Calculated properties

| crystal | symmetry | system | functional | remark | result |
|---|---|---|---|---|---|
| full-Heusler SnNi2Zr | - | - | DFT-PBEsol | - | heat of formation -0.57 eV atom⁻¹ |
| rhombohedral GaAl6P4As3 | No. 160 | (0001) biaxial strain, ε = +1.6% | GFN1-xTB (tight binding) | - | strain energy 4.774 meV atom⁻¹; mean in-plane stress (negative in compression) 2.142 GPa |
| BaSbAs2 | C2/m | - | DFT-r2SCAN | - | cell length a 10.39 Å; lattice constant b 8.050 Å; unit-cell parameter c 6.294 Å; density 5.597 g/cc; average nearest-neighbor distance 2.725 Å; lattice angle β of the conventional cell 112.8 deg |
| hexagonal CoGd6Te2 | No. 189 | - | MACE-MPA-0 (machine-learned potential) | - | shear modulus (VRH average) 28.25 GPa; Hill-averaged Young's modulus 73.12 GPa; C11 88.35 GPa; C12 39.47 GPa; C13 44.37 GPa; C33 102.3 GPa |
| Co3NiAl2 | Cm | - | DFT-HSE06 | - | density of states within about 0.2 eV of the Fermi energy 0.251 states/eV per atom; spin polarization P close to the Fermi level -13.53 %; largest local spin magnetic moment μ_spin 1.794 μ_B |
| Na2PtC6N6 | P-31m | +1.5% biaxial strain in the (0001) plane | DFT-r2SCAN | doubtful | hole effective mass (harmonic mean over directions) 4.061 m_e |
| cubic Na3SbSe4 | No. 217 | - | DFT-PBEsol | - | lowest q = 0 optical phonon frequency ν_opt (minus sign if imaginary) 57.64 1/cm; signed birefringence (nε − nω) 0.000 |
| cubic NbHfBaNaO6 | No. 216 | - | DFT-PBEsol | - | volume 13.3 Å³ per atom |
| tetragonal Ti2PbCaO6 | No. 99 | - | r²SCAN+rVV10 | - | heat of formation -3.03 eV atom⁻¹ |
| HfVSe3Te | Pm | no spin | rev-vdW-DF2 | - | volume 23.3 Å³ per atom |
| orthorhombic Ni7PdPtMn3 | No. 47 | under an applied pressure of 6 GPa | DFT-PBEsol | - | total magnetic moment per atom 1.17 Bohr magnetons per atom |
| cubic ZnCd3 | No. 225 | - | DFT-PBEsol | - | density 8.428 g/cc; average nearest-neighbor distance 2.953 Å; cell length a 6.821 Å; average distance from the Cd site to its 8 nearest neighbors 2.953 Å |